formula & space group & system & functional & remark & result \\
\hline
Ba$_2$NaOSb & P4/mmm & - & MGGAC & - & directional harmonic mean hole mass ⟨1/m$_h$*⟩⁻¹ 0.192 m0 \\
Ag$_2$AlCdGaS$_8$Zn$_3$ & P1 & - & HSE06 & - & calculated band gap 2.92 eV \\
Ge$_2$Si & P$\bar{3}$m1 & +0.75% biaxial strain in the (0001) plane & r²SCAN & - & calculated band gap 0.64 eV \\
AuCuI$_4$RbTl & C2 & +0.5% uniaxial strain along [100] & HSE06 & - & cell volume per atom 42.7 Å³ per atom \\
CoPt2Ni & P2/m & +2.4% biaxial strain in the (001) plane & r²SCAN & without LO-TO splitting & highest Γ-point phonon frequency 233 cm-1 \\
GaIr$_2$Zr & P4/mmm & - & r²SCAN & - & intrinsic resistivity at 300 K 11.4 micro-ohm cm \\
VSb4 & C2/c & - & PBEsol+SOC & - & average DOS within approximately ±0.2 eV of the Fermi level 0.544 states/eV per atom; largest atomic spin magnetic moment 0.689 μ_B; largest magnitude of the atomic orbital moment μ$_L$ 0.011 μ_B \\
Ge$_3$S$_3$Se$_2$Sn$_2$ & Cm & - & PBEsol & - & mean nearest-neighbour (NN) distance of sulfur for a coordination number of 6 2.806 Å \\